Calculated properties

[DLPNO-CCSD(T)/CBS//B3LYP-D4 plus ωB97M-V/SMD solvation] the aqueous oxidation of the Si-H bond of Si(SiH3)F2-H (a cluster model of silicon) by HO2⁻, 3 further explicit waters, etchant at 1 mol/L, multistep oxidation (remark: this method missed its lab check): complexation free energy at 25 °C (reactant complex minus separated reactants) = 25.0 kJ/mol, free energy of the adduct intermediate relative to the isolated reactants at 25 °C = -46.0 kJ/mol, Gibbs energy at 25 °C of the second activated complex (formation of H–O, scission of Si–H and O–O, transfer of hydrogen) taking the separated reactants as zero = 6.5 kJ/mol, Gibbs free energy of the product complex relative to the separated reactants at 25 °C = -508.5 kJ/mol
[ωB97M-V/C-PCM//B3LYP-D4] wet-chemical oxidation by aqueous HO2⁻ of the Si-H bond in SiHF2-H, 3 further explicit waters, etchant at 1 mol/L, multistep oxidation (remark: this method missed its lab check): complexation free energy at 25 °C (reactant complex minus separated reactants) = 24.4 kJ/mol, Gibbs free energy at 25 °C of adduct intermediate Int1 referenced to the infinitely separated reactants = -63.3 kJ/mol, Gibbs free energy of the second intermediate (adduct) relative to the separated reactants at 25 °C = 8.0 kJ/mol, Gibbs energy of the third transition state relative to the separated reactants (Si-O forms and Si-O breaks, 25 °C) = 24.5 kJ/mol, Gibbs energy ΔG at 25 °C of the third intermediate (an adduct) referenced to infinitely separated reactants = 0.2 kJ/mol, ΔG‡ of TS4 measured from the separated reactants at 25 °C (step with 4 H transfers) = 14.3 kJ/mol
[ωB97M-V/C-PCM//B3LYP-D4] the aqueous cleavage of the Si-O bond of Si(OSiH3)F2-OSiH3 (a cluster model of SiO2) by HF, 6 further explicit waters, etchant at 1 mol/L, associative path (remark: this method missed its lab check): complexation free energy at 25 °C (reactant complex minus separated reactants) = 48.0 kJ/mol, Gibbs energy of activation Δ‡G for TS1 measured from the isolated reactants (formation of the Si-F bond, 25 °C) = 51.2 kJ/mol, Gibbs free energy at 25 °C of adduct intermediate Int1 referenced to the infinitely separated reactants = 19.4 kJ/mol, free energy of the second transition state (formation of the Si–O bond) relative to the isolated reactants at 25 °C = 52.3 kJ/mol, Gibbs free energy of the second intermediate (adduct) relative to the separated reactants at 25 °C = 43.8 kJ/mol, G_rel of the 3rd TS (H transfer, T = 25 °C, zero at separated reactants) = 61.4 kJ/mol
[ωB97M-V/SMD//B3LYP-D4] the aqueous cleavage of the Si-N bond of Si(NHSiH3)3-NH2 (a cluster model of silicon nitride) by water (helped by NH3), 3 further explicit waters, etchant at 1 mol/L, associative path (remark: this method missed its lab check): complexation free energy at 25 °C (reactant complex minus separated reactants) = 24.0 kJ/mol, Gibbs free energy difference ΔG at 25 °C of transition state 1 (Si-O formation accompanied by H transfer) with respect to the sum of the isolated reactants = 68.4 kJ/mol, Gibbs free energy at 25 °C of adduct intermediate Int1 referenced to the infinitely separated reactants = 65.1 kJ/mol, Gibbs energy ΔG of transition state 2 (transfer of hydrogen) relative to the infinitely separated reactants at 25 °C = 67.1 kJ/mol, Gibbs free energy of the second intermediate (adduct) relative to the separated reactants at 25 °C = 10.1 kJ/mol, Gibbs free energy of the product complex relative to the separated reactants at 25 °C = -20.6 kJ/mol
[ωB97M-V/C-PCM//B3LYP-D4] the aqueous cleavage of the Si-N bond of Si(OH)3-N(SiH3)2 (a cluster model of silicon nitride) by HF with H3O⁺, 3 further explicit waters, etchant at 1 mol/L, its parts already together, associative path (remark: this method missed its lab check): complexation free energy at 25 °C (reactant complex minus separated reactants) = 30.6 kJ/mol, Gibbs free energy of the first transition state (Si-F bond formation and 2 H transfers) relative to the separated reactants at 25 °C = 46.1 kJ/mol, free energy of the adduct intermediate relative to the isolated reactants at 25 °C = 8.1 kJ/mol, Gibbs free energy of TS2 (Si–N bond cleavage) relative to the separated reactants at 25 °C = 12.8 kJ/mol, Gibbs free energy of the product complex relative to the separated reactants at 25 °C = -47.5 kJ/mol
[r2SCAN-D4/SMD//B3LYP-D4] aqueous SiH2(GeH3)-GeH3 + HF + H3O⁺ reaction (Si–Ge cleavage, SiGe cluster model), 3 further explicit waters, etchant at 1 mol/L, its parts already together, direct path with no adduct (remark: this method missed its lab check): complexation free energy at 25 °C (reactant complex minus separated reactants) = 28.3 kJ/mol, Gibbs free energy of the transition state (Si–F formation, Si–Ge cleavage, 3 H transfers) relative to the separated reactants at 25 °C = 126.7 kJ/mol, Gibbs free energy of the product complex relative to the separated reactants at 25 °C = -21.1 kJ/mol
[ωB97M-V/SMD//B3LYP-D4] the aqueous oxidation of the Si-Si bond of SiF3-SiH3 (a cluster model of silicon) by peracetic acid, 3 further explicit waters, etchant at 1 mol/L, multistep oxidation (remark: this method missed its lab check): complexation free energy at 25 °C (reactant complex minus separated reactants) = 26.2 kJ/mol, Gibbs free energy difference ΔG at 25 °C of transition state 1 (Si-O formation accompanied by H transfer) with respect to the sum of the isolated reactants = 35.8 kJ/mol, free energy of the adduct intermediate relative to the isolated reactants at 25 °C = 27.0 kJ/mol, Gibbs energy at 25 °C of the second activated complex (formation of Si–O, scission of Si–Si and O–O, transfer of hydrogen) taking the separated reactants as zero = 52.5 kJ/mol, Gibbs free energy of the product complex relative to the separated reactants at 25 °C = -524.9 kJ/mol
[ωB97M-V/C-PCM//B3LYP-D4] Ti–N bond breaking by H2PO4⁻(aq) in the Ti(OH)3-NHTi(OH)3 cluster model of an oxidized Ti nitride surface, 3 further explicit waters, etchant at 1 mol/L, a path on which the metal first binds the new group (remark: this method missed its lab check; includes the metal's uptake of water; the metal may hold too few waters; forms with a further bridge, which can be much lower, were left out): complexation free energy at 25 °C (reactant complex minus separated reactants) = -9.7 kJ/mol, Gibbs energy of activation Δ‡G for TS1 measured from the isolated reactants (formation of the Ti-O bond, 25 °C) = -15.4 kJ/mol, Gibbs energy with respect to the infinitely separated reactants of the intermediate with the bond intact and a new group other than water coordinated to the metal at 25 °C = -76.7 kJ/mol, Gibbs free energy of TS2 (Ti–N bond cleavage) relative to the separated reactants at 25 °C = -42.3 kJ/mol, Gibbs free energy of the product complex relative to the separated reactants at 25 °C = -95.3 kJ/mol
[LC-ωPBE-D3(BJ)/SMD//B3LYP-D4] Si–N bond scission by N(CH3)4⁺/OH⁻ in water for the Si(NHSiH3)2F-NHSiH3 cluster model of silicon nitride, 3 further explicit waters, etchant at 1 mol/L, its parts already together, associative path (remark: this method missed its lab check): complexation free energy at 25 °C (reactant complex minus separated reactants) = 21.8 kJ/mol, Gibbs energy of activation Δ‡G for TS1 measured from the isolated reactants (formation of the Si-O bond, 25 °C) = 39.9 kJ/mol, Gibbs free energy at 25 °C of adduct intermediate Int1 referenced to the infinitely separated reactants = -16.4 kJ/mol, Gibbs free energy of the second intermediate (adduct) relative to the separated reactants at 25 °C = 12.5 kJ/mol, Gibbs free energy of TS3 (Si-N bond cleavage and H transfer) relative to the separated reactants at 25 °C = 19.6 kJ/mol, Gibbs free energy of the product complex relative to the separated reactants at 25 °C = -32.2 kJ/mol
[LC-ωPBE-D3(BJ)/SMD//B3LYP-D4] aqueous cleavage of the Ge-Si bond of Ge(OSiH3)(SiH3)2-SiH3 (a cluster model of SiGe under its native oxide) by F⁻, 3 further explicit waters, etchant at 1 mol/L, associative path (remark: this method missed its lab check): complexation free energy at 25 °C (reactant complex minus separated reactants) = 17.2 kJ/mol, Gibbs free energy at 25 °C of adduct intermediate Int1 referenced to the infinitely separated reactants = 26.0 kJ/mol, Gibbs energy of the 2nd intermediate with respect to the infinitely separated reactants at 25 °C (bond ruptured, new group attached to the centre) = 162.9 kJ/mol, G_rel of the 3rd TS (H transfer, T = 25 °C, zero at separated reactants) = 162.8 kJ/mol, Gibbs free energy of the product complex relative to the separated reactants at 25 °C = 19.8 kJ/mol
[DLPNO-CCSD(T)/CBS//B3LYP-D4 plus ωB97M-V/SMD solvation] the aqueous cleavage of the Ge-H bond of GeH(SiH3)2-H (a cluster model of SiGe) by water, 3 further explicit waters, in pure water, direct path with no adduct (remark: this method missed its lab check): complexation free energy at 25 °C (reactant complex minus separated reactants) = 23.9 kJ/mol, ΔG‡ vs. separated reactants (Ge–O formation, Ge–H cleavage, 4 H transfers, 25 °C) = 210.4 kJ/mol, Gibbs free energy of the product complex relative to the separated reactants at 25 °C = 33.3 kJ/mol
[ωB97M-V/SMD//B3LYP-D4] water attack on cluster-modeled GaSb (Ga(OH)2(H2O)-SbH2) with Ga-Sb bond rupture in aqueous solution, 3 further explicit waters, in pure water, hydrolysis (remark: this method missed its lab check; includes the metal's uptake of water; the metal may hold too few waters): complexation free energy at 25 °C (reactant complex minus separated reactants) = -3.2 kJ/mol, G_rel of the first TS (H transfer) at 25 °C, referenced to the free reactants = 100.6 kJ/mol, ΔG(intermediate) vs. separated reactants (bond intact, no new ligand on the metal except H2O, 25 °C) = 52.7 kJ/mol, Gibbs energy of the second transition state relative to the separated reactants (Ga-O forms and Ga-Sb breaks, 25 °C) = 60.2 kJ/mol, Gibbs free energy of the product complex relative to the separated reactants at 25 °C = 9.5 kJ/mol